DFT results

We ran PBE0-D3(BJ)//ωB97X-D3(BJ) on the gas-phase dissociation La(tBu)Cl2 → LaCl2 + tBu (remark: not checked against measurements) and found that its bond dissociation energy at 0 K is 2.39 eV.
When the gas-phase dissociation Ta(SiMe3)F4 → Ta(SiMe3)F3 + F is calculated with B2GP-PLYP-D3(BJ)//ωB97X-D3(BJ) (remark: not checked against measurements), the bond dissociation energy at 0 K is 6.15 eV.
When the gas-phase dissociation ZnEt2(NH3) → ZnEt2 + NH3 is calculated with B2GP-PLYP-D3(BJ)//ωB97X-D3(BJ) (remark: not checked against measurements), the bond dissociation energy at 0 K is 0.30 eV.
We ran CCSD(T)//ωB97X-D3(BJ) on the reaction InBrI(g) → InBr(g) + I(g) (remark: not checked against measurements) and found that its bond dissociation energy at 0 K is 0.79 eV.